DFT results

We ran RPBE//rev-vdW-DF2 on α-B6O (remark: not checked against measurements) and found that its energy of formation (from α-boron and O₂ gas) is -0.66 eV/atom.
We ran B2GP-PLYP-D3(BJ)//ωB97X-D3(BJ) on the gas-phase dissociation CF3OCHF2 → CF3OCF2 + H (parent molecule: difluoromethyl trifluoromethyl ether) (remark: not checked against measurements) and found that its bond dissociation energy at 0 K is 4.35 eV.
When dissolved Al in NbN (P-6m2) (rich limits set by the pure elements or spontaneous vacancies, ignoring other compounds) is calculated with PBEsol on r2SCAN geometries (remark: the same calculation in r2SCAN missed its lab check), the equilibrium activation energy of diffusion by Nb vacancies, from its most stable site (Nb-rich) is 6.07 eV and the equilibrium activation energy of diffusion by Nb vacancies, from its most stable site (N-rich) is 3.41 eV.
When the Mg interstitial (Mg_i) in Al2SbAs (P-4m2, tetragonal) (ordered alloy, under the most favorable growth conditions for the defect, Δμ_Mg = -0.5 eV relative to the elemental phase) is calculated with r2SCAN+rVV10 with HSE06 band edges (remark: a lower state may be missing; not checked against measurements), the formation energy with Fermi level at valence band top (charge +2) is -0.13 eV, the formation energy with Fermi level at valence band top (charge +1) is 1.06 eV and the formation energy with Fermi level in mid gap is 1.21 eV.